Computed values

Task: estimate the LDA result for FePd2Pt [Fmmm] (remark: doubtful: it includes the strain energy of another functional's geometry).
Answer: energy of mixing from FePd3 and FePt3 in the Pmmm structure -28.75 meV/atom